compound & case & method & remark & d(C_ads–Ru_surf), shortest [Å] & d(H_ads–Ru_surf), shortest [Å] & longest C-H bond length in the adsorbate [Å] \\
\hline
CH3 adsorbed on Ru(10-15) precovered with 2.2 tmm per nm² & 1.35 nm² cell, tmm: trimethylenemethane & rev-vdW-DF2 & the layer rearranges into a lower form than its reference; the layer has a lower arrangement that the search missed; the search may have missed a lower arrangement of the layer & 2.16 & 2.01 & 1.14 \\